Boltzmann equation in r²SCAN+U gives tetragonal spinel CuCr<sub>2</sub>O<sub>4</sub> a coherence fraction κ<sub>C</sub>/κ<sub>L</sub> at 300 K (r2SCAN+U, BTE) of 8.00 % and a mean relative phonon linewidth at 300 K (BTE, r2SCAN+U) of 2.60 %.